DFT results

| formula | symmetry | functional | result |
|---|---|---|---|
| BaAg2GeSe2S2 | Fmm2 | r²SCAN+rVV10 | Ge–S nearest-neighbor distance 2.22 Å; Ge–Se nearest-neighbor distance 2.35 Å; Ag–S nearest-neighbor distance 2.63 Å; Ba–S nearest-neighbor distance 3.30 Å |
| MgAgInGa intermetallic | R3m | r²SCAN | Ag–Ga nearest-neighbor distance 2.69 Å; Mg–Ag nearest-neighbor distance 2.84 Å; Ag–In nearest-neighbor distance 2.85 Å |
| Cu2GeTe2Se | Imm2 | r²SCAN+rVV10 | Cu–Se nearest-neighbor distance 2.39 Å; Cu–Te nearest-neighbor distance 2.53 Å; Ge–Se nearest-neighbor distance 2.53 Å |
| NiCu2Au intermetallic | I4/mmm | r²SCAN | Cu–Au nearest-neighbor distance 2.61 Å; Ni–Cu nearest-neighbor distance 2.61 Å |
| Bi4As3 (bismuth arsenide) | R-3m | r²SCAN+rVV10 | Bi–As nearest-neighbor distance 2.88 Å |
| Ba2Se3 (barium selenide) | C2/m | r²SCAN+rVV10 | minimum Se–Se interatomic distance 2.72 Å; Ba–Se nearest-neighbor distance 3.23 Å |
| C3H5KN4O3S | P2_1/c | r²SCAN+rVV10 | C–H nearest-neighbor distance 1.08 Å; minimum N–N interatomic distance 1.29 Å; C–N nearest-neighbor distance 1.32 Å; O–S nearest-neighbor distance 1.46 Å; K–O nearest-neighbor distance 2.66 Å |
| Y5NS4 | I4/mmm | r²SCAN | Y–N nearest-neighbor distance 2.32 Å; Y–S nearest-neighbor distance 2.70 Å |
| Sn4GeS6 | Cc | r²SCAN+rVV10 | Ge–S nearest-neighbor distance 2.18 Å; Sn–S nearest-neighbor distance 2.52 Å |
| Ti2TaNbC4 (titanium tantalum niobium carbide) | P2/m | r²SCAN | Ti–C nearest-neighbor distance 2.18 Å; Ta–C nearest-neighbor distance 2.21 Å; Nb–C nearest-neighbor distance 2.22 Å |
| La2CrO2Se2 | P-1 | r²SCAN | Cr–O nearest-neighbor distance 2.00 Å; La–O nearest-neighbor distance 2.34 Å; Cr–Se nearest-neighbor distance 2.67 Å |
| Ag4GaAl3 | C2/m | r²SCAN | Ag–Ga nearest-neighbor distance 2.76 Å; Ag–Al nearest-neighbor distance 2.78 Å |
| Sc2Ni2Al intermetallic | Immm | r²SCAN | minimum Ni–Ni interatomic distance 2.38 Å; Ni–Al nearest-neighbor distance 2.47 Å; Sc–Ni nearest-neighbor distance 2.64 Å |
| ScRhAs (scandium rhodium arsenide) | P-62m | r²SCAN | Rh–As nearest-neighbor distance 2.53 Å; Sc–As nearest-neighbor distance 2.77 Å |
| Ti3Ni2Pd2As4 (titanium nickel palladium arsenide) | Pm | r²SCAN | Ni–As nearest-neighbor distance 2.34 Å; Pd–As nearest-neighbor distance 2.44 Å; Ti–As nearest-neighbor distance 2.49 Å |
| Y6Ni2Ga intermetallic | Immm | r²SCAN | minimum Ni–Ni interatomic distance 2.34 Å; Y–Ni nearest-neighbor distance 2.74 Å; Y–Ga nearest-neighbor distance 3.00 Å |